near-interface oxygen vacancy in a-ZrO<sub>2</sub>/a-Al<sub>2</sub>O<sub>3</sub>, 5.4 Å into the a-ZrO<sub>2</sub> from interface 1 / r²SCAN (remark: one site in one model; the glass itself may hold the carrier; a lower structure may be missing; the same calculation in HSE06 missed its lab check) / transition level above valence band of amorphous ZrO2 (+2/0) 3.33 eV
near-interface oxygen vacancy in a-ZrO<sub>2</sub>/a-SiO<sub>2</sub>, within a-ZrO<sub>2</sub>, 5.7 Å beyond interface 2, first shell of 3 Zr / r²SCAN (remark: one site in one model; a lower structure may be missing; the same calculation in HSE06 missed its lab check) / transition level above valence band of amorphous ZrO2 (+2/+1) 2.76 eV